crystal, symmetry, case, theory, remark, result
NbN (niobium nitride), P-6m2, interstitial tin (Sn_{i}) diffusion, RPBE on r²SCAN geometries, not checked against measurements, "E_m in the (001) plane 2.96 eV; E_m (3D), upper bound 3.29 eV; dissolution energy of Sn at the rate-limiting saddle point (reference: bulk tin) 16.25 eV; E_int − E_min, with E_int for the true interstitial and E_min for the lowest-energy form, on a host site 0.52 eV; interstitial migration energy E_m along a path that never takes a substitutional site 2.85 eV"
AuAl2 (purple plague), Fm-3m, "potassium diffusing by the vacancy mechanism, on Al's site, paired with a vacancy of Al", optB86b-vdW on r²SCAN geometries, not checked against measurements; activation energies built on it missed their lab check, activation energy for migration in three dimensions 1.12 eV
adsorbed Si atom on C49 ZrSi2(110) with Si termination, -, top atoms shifted to the lowest form found in the cut's own cell, DFT (PBEsol), the same calculation in r2SCAN missed its lab check on pure metals' adatoms; its lowest form is Si vacancy plus 2 × Si adatom; a lower path may exist; may not be converged with the cell's size; this form of the face wouldn't be stable in equilibrium, barrier height for migration crosswise to [001] 1.69 eV; saddle-point energy for migration across [001] relative to the path's lowest metastable state 1.11 eV; energy difference ΔE (saddle point minus unreconstructed defect) for the path across [001] 1.37 eV
cubic scandium oxide, -, "scandium-vacancy-assisted migration of scandium-site magnesium, path: the lowest for long-range travel, charge -4", HSE06 hybrid DFT, the pair may not be bound; not checked against measurements, migration barrier 2.42 eV
diffusion of the pair of substitutional O and a vacancy on N sites along the Σ17 (410)[001] symmetric tilt grain boundary in rock-salt TiN, -, -, DFT (PBEsol), not checked against measurements, "migration energy barrier in the [001] direction 2.66 eV; migration energy barrier in the [1-40] direction 3.12 eV; lowest-direction migration energy relative to bulk -0.70 eV; migration barrier in the easiest direction minus the bulk's, plus the segregation energy -1.03 eV"
Ag (silver), Fm-3m, "iron diffusing by the vacancy mechanism, on Ag's site, paired with a vacancy of Ag", PBEsol on r²SCAN geometries, not checked against measurements, "activation energy for migration in three dimensions 0.86 eV; highest saddle-point energy for solute jumps, relative to the most stable solute–vacancy pair 0.86 eV; E_b(solute–vacancy), with E_b > 0 for attraction -0.02 eV"
RhAl (rhodium aluminide), Pm-3m, "tungsten diffusing by the vacancy mechanism, on Rh's site, paired with a vacancy of Rh", r2SCAN meta-GGA, not checked against measurements; activation energies built on it missed their lab check, "activation energy for migration in three dimensions 3.76 eV; highest saddle-point energy for solute jumps, relative to the most stable solute–vacancy pair 3.76 eV"
diffusion of the pair of substitutional Mg and a vacancy on Ni sites along the Σ5 (310)[001] symmetric tilt grain boundary in CsCl-type NiAl, -, -, DFT (PBEsol), not checked against measurements; a lower path may exist, migration energy barrier in the [001] direction 2.16 eV
cubic boron arsenide, -, "interstitial antimony (Sb_{i}) diffusion, path: the lowest for long-range travel, charge +1", DFT (PBEsol), not checked against measurements, "migration barrier 2.75 eV; migration volume (positive if pressure raises the barrier) -2.9 Å^3; dE_m/dε for in-plane biaxial strain, (001) plane (ε > 0 in tension, min. over orientations) -34 meV/%; rate of change of the diffusion barrier with equibiaxial tensile strain in the (001) plane, highest value over orientations 139 meV/%; lower limit over orientations of the slope of hopping barrier versus tensile strain, uniaxial loading along [110] -96 meV/%; upper limit over orientations of the slope of hopping barrier versus tensile strain, uniaxial loading along [110] 129 meV/%"
RuTi, Pm-3m, "rhenium diffusing by the vacancy mechanism, on Ru's site, paired with a vacancy of Ru", optB86b-vdW on r²SCAN geometries, not checked against measurements; activation energies built on it missed their lab check, "activation energy for migration in three dimensions 4.39 eV; highest saddle-point energy for solute jumps, relative to the most stable solute–vacancy pair 4.39 eV"
Ru2Al3, I4/mmm, "tin diffusing by the vacancy mechanism, on Al's site, paired with a vacancy of Al", PBEsol on r²SCAN geometries, not checked against measurements; an upper bound; activation energies built on it missed their lab check, "E_m in the (001) plane 1.54 eV; E_m (3D), upper bound 3.95 eV; highest saddle-point energy for solute jumps, relative to the most stable solute–vacancy pair 1.05 eV"
MoC, P-6m2, "Be migration by the vacancy mechanism, on C's site, paired with a vacancy of C", PBEsol on r²SCAN geometries, not checked against measurements; activation energies built on it missed their lab check, "E_m in the (001) plane 2.29 eV; E_m (3D), upper bound 4.42 eV; highest saddle-point energy for solute jumps, relative to the most stable solute–vacancy pair 0.81 eV"
alpha-Al2O3, R-3c, "Au migration by the interstitial mechanism, path: the lowest for long-range travel, charge +1", DFT (PBEsol), not checked against measurements, "migration barrier 0.95 eV; migration volume (positive if pressure raises the barrier) -0.1 Å^3; slope of migration energy vs. tensile biaxial strain in the (001) plane -42 meV/%; lower limit over orientations of the slope of hopping barrier versus tensile strain, uniaxial loading along [100] -87 meV/%; upper limit over orientations of the slope of hopping barrier versus tensile strain, uniaxial loading along [100] 97 meV/%"
Cu (copper), Fm-3m, "lanthanum diffusing by the vacancy mechanism, on Cu's site, paired with a vacancy of Cu", optB86b-vdW on r²SCAN geometries, not checked against measurements, "activation energy for migration in three dimensions 1.20 eV; highest saddle-point energy for solute jumps, relative to the most stable solute–vacancy pair 1.20 eV; E_b(solute–vacancy), with E_b > 0 for attraction 1.25 eV"
cubic aluminum arsenide, -, "aluminum-vacancy-assisted migration of aluminum-site germanium, path: the lowest for long-range travel, charge -2", HSE06 hybrid DFT, not checked against measurements, "migration barrier 2.19 eV; migration volume (positive if pressure raises the barrier) -0.3 Å^3; dE_m/dε for in-plane biaxial strain, (001) plane (ε > 0 in tension, min. over orientations) -46 meV/%; rate of change of the diffusion barrier with equibiaxial tensile strain in the (001) plane, highest value over orientations 98 meV/%; lower limit over orientations of the slope of hopping barrier versus tensile strain, uniaxial loading along [110] -33 meV/%; upper limit over orientations of the slope of hopping barrier versus tensile strain, uniaxial loading along [110] 55 meV/%"
Ta, P42/mnm, Pd migration by the interstitial mechanism, optB86b-vdW on r²SCAN geometries, not checked against measurements; activation energies built on it missed their lab check, activation energy for migration in three dimensions 1.08 eV
alpha-quartz germanium dioxide, P3121, "interstitial boron (B_{i}) diffusion, path: the lowest for long-range travel along one line, charge +3", r2SCAN meta-GGA, depends on the cell's size; not checked against measurements, migration barrier 0.68 eV
TiC (titanium carbide), Fm-3m, interstitial sodium (Na_{i}) diffusion, r2SCAN meta-GGA, not checked against measurements, "activation energy for migration in three dimensions 3.11 eV; dissolution energy of Na at the rate-limiting saddle point (reference: bulk sodium) 10.43 eV; E_int − E_min, with E_int for the true interstitial and E_min for the lowest-energy form, on a host site 2.34 eV; interstitial migration energy E_m along a path that never takes a substitutional site 0.77 eV"
WSi2 (tungsten disilicide), I4/mmm, "rhodium diffusing by the vacancy mechanism, on W's site, paired with a vacancy of W", optB86b-vdW on r²SCAN geometries, not checked against measurements; an upper bound; activation energies built on it missed their lab check, "E_m in the (001) plane 6.37 eV; E_m (3D), upper bound 7.30 eV; highest saddle-point energy for solute jumps, relative to the most stable solute–vacancy pair 5.18 eV"
Au, Fm-3m, "Ag migration by the vacancy mechanism, on Au's site, paired with a vacancy of Au", PBEsol on r²SCAN geometries, not checked against measurements, "activation energy for migration in three dimensions 0.68 eV; highest saddle-point energy for solute jumps, relative to the most stable solute–vacancy pair 0.67 eV; E_b(solute–vacancy), with E_b > 0 for attraction -0.01 eV"
diffusion of the pair of substitutional W and a vacancy on Si sites in bulk C11b MoSi2, -, -, DFT (PBEsol), not checked against measurements, migration energy 1.12 eV
diffusion of the Al self-interstitial along the coincidence interface of IrAl(110) with O-terminated α-quartz SiO2(0001), -, "matched at 10:6 surface cells, rotated by 0°, SiO2 strained by 1.4% and -0.6%", r2SCAN meta-GGA, this method missed its lab check; an idealized interface, "migration energy barrier in the [001] direction 2.45 eV; migration energy barrier in the [1-10] direction 2.06 eV; lowest-direction migration energy relative to bulk 1.48 eV; migration barrier in the easiest direction minus the bulk's, plus the segregation energy -9.06 eV"
diffusion of the pair of substitutional Mn and a vacancy on Ni sites in bulk MnP-type NiSi, -, -, DFT (PBEsol), not checked against measurements, migration energy 2.49 eV
Mo3Al, Pm-3n, "Cd migration by the vacancy mechanism, on Mo's site, paired with a vacancy of Mo", PBEsol on r²SCAN geometries, not checked against measurements; an upper bound; activation energies built on it missed their lab check, "diffusion barrier along [010] 3.97 eV; E_m (3D), upper bound 4.43 eV; highest saddle-point energy for solute jumps, relative to the most stable solute–vacancy pair 2.59 eV"
Ti2AlN, P63/mmc, "Os migration by the vacancy mechanism, on Al's site, paired with a vacancy of Al", r2SCAN meta-GGA, not checked against measurements; activation energies built on it missed their lab check, "E_m in the (001) plane 1.15 eV; highest saddle-point energy for solute jumps, relative to the most stable solute–vacancy pair 1.15 eV"
TiSi2 (titanium disilicide), Cmcm, "iron diffusing by the vacancy mechanism, on Ti's site, paired with a vacancy of Ti, axes a < c < b", RPBE on r²SCAN geometries, not checked against measurements; an upper bound; activation energies built on it missed their lab check, "diffusion barrier along [100] 3.66 eV; upper-bound migration barrier for diffusion in the (010) plane 4.07 eV; highest saddle-point energy for solute jumps, relative to the most stable solute–vacancy pair 2.60 eV"
RuSi (ruthenium monosilicide), Pm-3m, interstitial rhodium (Rh_{i}) diffusion, optB86b-vdW on r²SCAN geometries, not checked against measurements, activation energy for migration in three dimensions 0.51 eV; dissolution energy of Rh at the rate-limiting saddle point (reference: bulk rhodium) 7.02 eV
Ti2CN, I41/amd, "interstitial niobium (Nb_{i}) diffusion, an ordered alloy", r2SCAN meta-GGA, not checked against measurements, "diffusion barrier along [010] 1.71 eV; activation energy for migration in three dimensions 2.34 eV; dissolution energy of Nb at the rate-limiting saddle point (reference: bulk niobium) 10.96 eV; E_int − E_min, with E_int for the true interstitial and E_min for the lowest-energy form, on a host site 1.19 eV; interstitial migration energy E_m along a path that never takes a substitutional site 1.15 eV"
diffusion of the interstitial H along the coincidence interface of Al3Sc(111) with Si-terminated 3C-SiC(111), -, "matched at 4:13 surface cells, rotated by 13.9°, SiC strained by 4.1% and 4.1%", DFT (PBEsol), the same calculation in r2SCAN missed its lab check; an idealized interface, "migration energy barrier in the [10-1] direction 0.65 eV; migration energy barrier in the [-12-1] direction 0.65 eV; lowest-direction migration energy relative to bulk 0.45 eV; migration barrier in the easiest direction minus the bulk's, plus the segregation energy -0.29 eV"
RhSi, Pnma, "Mn migration by the interstitial mechanism, axes b < a < c", r2SCAN meta-GGA, not checked against measurements, diffusion barrier along [010] 0.59 eV; E_m in the (100) plane 0.79 eV; activation energy for migration in three dimensions 1.42 eV; dissolution energy of Mn at the rate-limiting saddle point (reference: bulk manganese) 3.23 eV
diffusion of the interstitial B in bulk CsCl-type RuAl, -, -, DFT (PBEsol), not checked against measurements, migration energy 1.37 eV
Nb2N (diniobium nitride), P-31m, interstitial beryllium (Be_{i}) diffusion, PBEsol on r²SCAN geometries, not checked against measurements, E_m in the (001) plane 2.05 eV; activation energy for migration in three dimensions 3.03 eV; dissolution energy of Be at the rate-limiting saddle point (reference: bulk beryllium) 4.09 eV